Computed values

We ran r2SCAN+U on NiPd2F9 (space group P321) and found that its Ni-site Vzz is -3.05 ×10²¹ V/m², its asymmetry parameter of the electric field gradient at Ni is 0.33, its magnitude of CQ(Ni) is 11.9 MHz and its position of the highest-frequency peak in the nickel NQR spectrum is 6.08 MHz. When Sr₂Zn₂Sb₂O (space group P6₃/mmc) is calculated with DFT (r2SCAN), the Zn-site Vzz is -0.96 ×10²¹ V/m², the asymmetry parameter of the electric field gradient at Zn is 0.00, the magnitude of CQ(Zn) is 2.82 MHz, the position of the highest-frequency peak in the zinc NQR spectrum is 0.846 MHz, the Sb-site Vzz is -13.7 ×10²¹ V/m² and the asymmetry parameter of the electric field gradient at Sb is 0.00. When Nb6PdAu (space group Cmmm) is calculated with DFT (r2SCAN), the Pd-site Vzz is 2.82 ×10²¹ V/m², the asymmetry parameter of the electric field gradient at Pd is 0.12, the magnitude of CQ(Pd) is 45.0 MHz and the position of the highest-frequency peak in the palladium NQR spectrum is 13.4 MHz. We ran r2SCAN+rVV10 on Sn₄Sb₂P (space group R-3m) and found that its Sb-site Vzz is 2.84 ×10²¹ V/m², its asymmetry parameter of the electric field gradient at Sb is 0.00, its magnitude of CQ(Sb) is 37.3 MHz, its position of the highest-frequency peak in the antimony NQR spectrum is 11.2 MHz, its P-site Vzz is -2.21 ×10²¹ V/m² and its asymmetry parameter of the electric field gradient at P is 0.00. When CsCuZnSe2 (space group Cmme) is calculated with r2SCAN+rVV10, the Cs-site Vzz is -1.81 ×10²¹ V/m², the asymmetry parameter of the electric field gradient at Cs is 0.40, the magnitude of CQ(Cs) is 0.150 MHz, the position of the highest-frequency peak in the cesium NQR spectrum is 0.032 MHz, the Cu-site Vzz is -9.82 ×10²¹ V/m² and the asymmetry parameter of the electric field gradient at Cu is 0.31. We ran DFT (r2SCAN) on CoGaIO₆ (space group P-31c) and found that its Co-site Vzz is 9.40 ×10²¹ V/m², its asymmetry parameter of the electric field gradient at Co is 0.00, its magnitude of CQ(Co) is 95.4 MHz, its position of the highest-frequency peak in the cobalt NQR spectrum is 20.4 MHz, its Ga-site Vzz is 2.77 ×10²¹ V/m² and its asymmetry parameter of the electric field gradient at Ga is 0.00. When Y2RhCuAl4 (space group Amm2) is calculated with DFT (r2SCAN), the Rh-site Vzz is 3.34 ×10²¹ V/m², the asymmetry parameter of the electric field gradient at Rh is 0.08, the Cu-site Vzz is 3.22 ×10²¹ V/m², the asymmetry parameter of the electric field gradient at Cu is 0.24, the magnitude of CQ(Cu) is 17.1 MHz and the position of the highest-frequency peak in the copper NQR spectrum is 8.66 MHz. When La4YSn3 (space group I4/mcm) is calculated with DFT (r2SCAN), the La-site Vzz is -10.2 ×10²¹ V/m², the asymmetry parameter of the electric field gradient at La is 0.58, the magnitude of CQ(La) is 50.8 MHz, the position of the highest-frequency peak in the lanthanum NQR spectrum is 10.5 MHz, the Y-site Vzz is 3.28 ×10²¹ V/m² and the asymmetry parameter of the electric field gradient at Y is 0.00. We ran r2SCAN+rVV10 on TlCaGeCl₅ (space group C2/c) and found that its Ge-site Vzz is -5.41 ×10²¹ V/m², its asymmetry parameter of the electric field gradient at Ge is 0.22, its magnitude of CQ(Ge) is 25.6 MHz and its position of the highest-frequency peak in the germanium NQR spectrum is 4.26 MHz. We ran DFT (r2SCAN) on Mg₃PtBi (space group P2₁/m) and found that its Bi-site Vzz is 34.9 ×10²¹ V/m², its asymmetry parameter of the electric field gradient at Bi is 0.48, its magnitude of CQ(Bi) is 356 MHz and its position of the highest-frequency peak in the bismuth NQR spectrum is 58.2 MHz. When Ba₆TeSe₅ (space group C2/m) is calculated with r2SCAN+rVV10, the Te-site Vzz is -0.24 ×10²¹ V/m² and the asymmetry parameter of the electric field gradient at Te is 0.05. We ran r2SCAN+rVV10 on Pb3BrCl5 (space group C2/m) and found that its Br-site Vzz is -17.4 ×10²¹ V/m², its asymmetry parameter of the electric field gradient at Br is 0.56, its magnitude of CQ(Br) is 130 MHz and its position of the highest-frequency peak in the bromine NQR spectrum is 68.4 MHz. We ran DFT (r2SCAN) on SrZn₂InAl (space group I4mm) and found that its Sr-site Vzz is 2.00 ×10²¹ V/m², its asymmetry parameter of the electric field gradient at Sr is 0.00, its magnitude of CQ(Sr) is 14.8 MHz, its position of the highest-frequency peak in the strontium NQR spectrum is 2.46 MHz, its Zn-site Vzz is 2.17 ×10²¹ V/m² and its asymmetry parameter of the electric field gradient at Zn is 0.92. When V₁₂WGe₃ (space group Pmmm) is calculated with DFT (r2SCAN), the W-site Vzz is -7.18 ×10²¹ V/m² and the asymmetry parameter of the electric field gradient at W is 0.43. When Ni₈RuS₈ (space group Fm-3m) is calculated with DFT (r2SCAN), the Ni-site Vzz is -5.06 ×10²¹ V/m², the asymmetry parameter of the electric field gradient at Ni is 0.00, the magnitude of CQ(Ni) is 19.8 MHz, the position of the highest-frequency peak in the nickel NQR spectrum is 9.91 MHz and the Ru-site Vzz is 0.00 ×10²¹ V/m². When Zr₆VBi₂ (space group P-62m) is calculated with DFT (r2SCAN), the V-site Vzz is 2.77 ×10²¹ V/m², the asymmetry parameter of the electric field gradient at V is 0.26, the magnitude of CQ(V) is 3.48 MHz, the position of the highest-frequency peak in the vanadium NQR spectrum is 0.741 MHz, the Bi-site Vzz is 4.38 ×10²¹ V/m² and the asymmetry parameter of the electric field gradient at Bi is 0.48.